CH₃C(ads) on Rh(111), lateral cell area: 1.01 nm²; RPBE//rev-vdW-DF2 (remark: a forced packing, past saturation); mean energy of formation per adsorbate from CH₄(g) and H₂(g) at 10.9 per nm² 2.71 eV; mean energy of formation per adsorbate from CH₄(g) and H₂(g) at 11.9 per nm² 3.04 eV
gaseous Ru(acac)2(CO), name: bis(acetylacetonato)(carbonyl)ruthenium; binary-encounter-Bethe (BEB) theory on Hartree-Fock orbitals with an ωB97M-V threshold (remark: not checked against measurements; Hartree-Fock's electronic state may differ from DFT's); total electron-impact ionization cross section at 8 eV 0.150 Å²; total electron-impact ionization cross section at 10 eV 0.707 Å²; total electron-impact ionization cross section at 12 eV 1.73 Å²; total electron-impact ionization cross section at 15 eV 3.99 Å²; total electron-impact ionization cross section at 20 eV 10.4 Å²; total electron-impact ionization cross section at 30 eV 21.4 Å²
ruthenium aluminide in Pm3̄m, no. 221, free-standing 1.05 nm thick (110) film, 5 ML, T = 300 K, I ∥ [001]; r2SCAN meta-GGA (remark: not checked against measurements; magnetic here, unlike the bulk, perhaps spuriously; functionals differ widely on its moments); ballistic conductance per unit width 15.3 G₀/nm; ballistic conductance per unit area 1.13 ×10¹⁵ S/m²; ballistic conductance per unit area normalised by its bulk value 0.888; conductivity normalised by its bulk value at the same constant τ 0.689; percentage of ballistic conductance carried by majority-spin electrons 48 %
RuO adsorbed on Ru(0001) with an O precoverage of 3.9 nm⁻², lateral cell area: 1.02 nm²; rev-vdW-DF2; adsorbate net charge from Bader charge analysis -0.05 e; work-function difference between the surface with and without the adsorbate 0.68 eV; highest adsorbate normal-mode frequency (harmonic approximation) 911 1/cm
amorphous Al2O3 on amorphous SiO2, Al atom (bonded to 4 O at 1.70 to 1.85 Å; 2.9 Å from the defect's centre; 3.1 Å into the amorphous Al2O3 from the interface) at an O vacancy with added H (charge +3; 1.9 Å into the amorphous Al2O3 from the interface) in a stack; HSE06 hybrid DFT (remark: one small model of the interface; includes a wider rearrangement of the stack; atoms move off their sites; the passivant doesn't stay bonded at the defect); ground-state IAO charge of Al 1.38 e
amorphous In-Ga-Zn oxide (In:Ga:Zn = 10:1:1), In atom (bonded to 5 O at 2.07 to 2.28 Å) (the higher in coupling of 2 such), defect-free, quenched sample 1; r²SCAN with semicore states (remark: such values missed their lab check, which had only other elements; a learned potential made the glass); indium-115 quadrupolar coupling C_Q 262 MHz
gas-phase ion-pair formation e⁻ + SiCl3(StBu) → SiCl2(StBu)⁺ + Cl⁻ + e⁻; B2GP-PLYP-D3(BJ)//ωB97X-D3(BJ) (remark: not checked against measurements); reaction threshold energy from thermochemistry at 0 K 7.82 eV
silicon-I, interstitial iron (Feᵢ), spin state with total moment 3 μB for defect charge +1 and 2 μB for defect charge 0; DD-r²SCAN (remark: this level is far from its measurements; such values missed their lab check); free-to-bound emission linewidth at 0 K (electron capture in charge state +1) 0.12 eV; full width at half maximum of the emission band at 0 K for hole capture at charge 0 0.12 eV
native copper oxide, modeled as Cu₂O(100) with 5.6 bridging OH groups per nm², versus amorphous SiO₂ with 4.1 OH groups per nm², initial uptake of tricarbonyl(trimethylenemethane)ruthenium after the inhibitor aniline (100 Pa; a layer with a one-molecule gap in each cell wherever it stays), precursor partial pressure 10 Pa; transition-state theory on optB88-vdW//r²SCAN+rVV10 (no better than guessing on published processes) (remark: r2SCAN+rVV10 missed its lab check on sticking probabilities; first steps on ideal surfaces, not a film's selectivity; one patch of a glass that a learned potential made; the reference surface relaxed to a lower form; the slab has a lower form; this approach missed its lab check on selectivity; uptake on oxidised Cu is rough); log10(rate on oxidised Cu / rate on SiO₂) at 150 °C -14.6
gaseous MnO(OH)2⁻, anion of: dihydroxooxomanganese; ωB97M-V//ωB97X-D3(BJ); spin multiplicity of the ground state 5
Ga₂PdY in Cmcm, no. 63, r²SCAN geometry, a < c < b setting; HSE06 + Boltzmann transport with a constant mean free path (remark: the same calculation in r2SCAN missed its lab check); apparent carrier concentration from the magnitude of the mean Hall coefficient at 295 K 1.53 ×10²² cm⁻³; Hall mobility at 295 K divided by the mean free path in nm 2.57 cm2/V·s
gas-phase dissociative ionization e⁻ + CoCl(tmeda) → CoCl⁺ + tmeda + 2 e⁻, tmeda: tetramethylethylenediamine; r²SCAN-D4//ωB97X-D3(BJ) (remark: not checked against measurements); reaction threshold energy from thermochemistry at 0 K 11.04 eV
molybdenum(301) slab in Im3̄m, no. 229, miscut from (100), without reconstruction; r²SCAN+rVV10 on rescaled PBEsol geometries (remark: not checked against measurements); E_surf 3.7 J/m2 [observed: Mo (Im-3m): mean surface energy 1.96 J/m² (solid-vapor, at the melting point)]
amorphous mixed oxide of indium, gallium and zinc in the atomic proportions 2:1:1, Ga atom (bonded to 5 O; 2.73 Å from the defect) at interstitial H (charge +1; as a hydroxyl; nearest metals Zn at 2.5 Å, Ga at 2.5 Å, In at 2.6 Å, Ga at 2.7 Å and In at 2.8 Å); LAK on r²SCAN geometries (remark: such values missed their lab check; a learned potential made the glass); ⁷¹Ga QCC (C_Q) 18.4 MHz
As substitution for Si at the (110) TB in MnP-type NiSi, lowest-energy site, one solute atom per 0.68 nm²; r2SCAN meta-GGA; solute-to-nearest-Ni distance for the As solute 2.31 Å; solute-to-nearest-Si distance for the As solute 2.65 Å; Bader charge of the As solute -0.22 e; atomic volume of the As solute (Voronoi) 13.1 Å³
gaseous Ru(PH3)⁺, cation of: (phosphine)ruthenium; ωB97M-V//ωB97X-D3(BJ); spin multiplicity of the ground state 4